Computed values

With r2SCAN+rVV10, we obtain for K3Sr2PaS6 (C2/m, #12) a formation energy of -2.02 eV per atom.
With r2SCAN meta-GGA, we obtain for RuIrZnGe (F-43m) an absorption of a small sphere in water (400 to 700 nm) of 14 μm²/μm³ and an absorption of a small sphere in water (700 to 1350 nm) of 11 μm²/μm³.
With r2SCAN meta-GGA, we obtain for YPd9Sn2 (P4/mmm, #123) a mean Bader basin volume (Y) of 13.1 Å³, a mean Bader basin volume (Pd) of 17.0 Å³ and a mean Bader basin volume (Sn) of 15.6 Å³.
With r2SCAN meta-GGA, we obtain for Tl2CaF8 (C2/m) an electrons per atom (filled shells, Tl 6s) of 0.6, a band centre from the valence band top (filled shells, Tl 6s) of -4.21 eV, an electrons per atom (filled shells, Tl 6p) of 0.5, a band centre from the valence band top (filled shells, Tl 6p) of -2.14 eV, an electrons per atom (filled shells, F 2p) of 5.6 and a band centre from the valence band top (filled shells, F 2p) of -1.10 eV.
Calculations on CaPtAuSb2 (P2_1/m, #11) with r2SCAN meta-GGA yield an electrons per atom (filled shells, Pt 5d) of 9.1, a band centre from the Fermi level (filled shells, Pt 5d) of -3.91 eV, an electrons per atom (filled shells, Au 5d) of 9.7, a band centre from the Fermi level (filled shells, Au 5d) of -4.93 eV, an electrons per atom (filled shells, Sb 5s) of 1.8 and a band centre from the Fermi level (filled shells, Sb 5s) of -9.79 eV.
Calculations on CsLiF2 (C2/c) with r2SCAN + SOC yield a valence spin splitting of 0.00 meV, a valence spin splitting coefficient α of 0.00 eV Å, a conduction spin splitting of 0.00 meV and a conduction spin splitting coefficient α of 0.00 eV Å.
With r2SCAN meta-GGA, we obtain for Y3Ni2PdAl3 (P-62m, #189) a mean interband ε2 from 800 to 2500 nm of 30.
Calculations on Mn2NiRhN (P4/mmm, #123) with r2SCAN meta-GGA yield a nearest neighbours (Ni–N) of 1.88 Å, a nearest neighbours (Mn–N) of 1.96 Å and a nearest neighbours (Mn–Rh) of 2.71 Å.